Calculated properties

Within HISS, regular O atom near the a-Al$_2$O$_3$/a-InGaZnO$_4$ interface (1.4 Å into the amorphous Al2O3 from interface 2, total charge +1, reaction: among the atoms of O-H, a step that breaks In-O, In-O, In-O, Zn-O, O-Al, O-H, Al-O and Al-O and forms In-O, In-O, In-O, O-Al, O-Al and O-H) (remark: one path at one site in one model; a more direct path may be much lower; may include a change elsewhere in the stack; not checked against measurements) is found to have a forward barrier of 2.13 eV.